- monoclinic HfO2 [P21/c, monoclinic], gold at an interstitial site, charge 0, spin 1/2, about C1 symmetry, nucleus: O with 4 Hf at 2.06 to 2.46 Å and 1 Au at 2.35 Å, 2.35 Å from the atom with the most spin: DD-PBE0 on HSE06 geometries (remark: this charge is never the stable one) ¹⁷O A_iso -62.1 MHz, oxygen-17 anisotropic hyperfine constant b, defined by A∥ = a + 2b -12.3 MHz, ¹⁷O quadrupole coupling constant -1.35 MHz, net unpaired spin inside the atomic Voronoi polyhedron 0.084 electrons
- low quartz (SiO2), silicon vacancy next to hydrogen at an interstitial site, charge -2, spin 1/2, about C1 symmetry, nucleus: O with 2 Si at 1.60 to 1.81 Å, part of the defect, 2.49 Å from the atom with the most spin: r2SCAN on HSE06 geometries (remark: in a test radical the isotropic part was over 25% off the all-electron value) ¹⁷O A_iso -20.2 MHz, oxygen-17 anisotropic hyperfine constant b, defined by A∥ = a + 2b -6.25 MHz
- sapphire (Al2O3), zirconium on the aluminum site, charge 0, spin 1/2, about C1 symmetry, nucleus: O with 3 Al at 1.80 to 1.95 Å and 1 Zr at 2.07 Å, 2.07 Å from the atom with the most spin: r2SCAN on HSE06 geometries (remark: in a test radical the isotropic part was over 25% off the all-electron value) ¹⁷O A_iso -6.42 MHz, oxygen-17 anisotropic hyperfine constant b, defined by A∥ = a + 2b -6.41 MHz